DFT results

strontium magnesium selenide SrMgSe2 [No. 123], (110) face, t_film = 14.8 Å by PET-OMAD-S (machine-learned potential) => surface energy 0.22 J/m2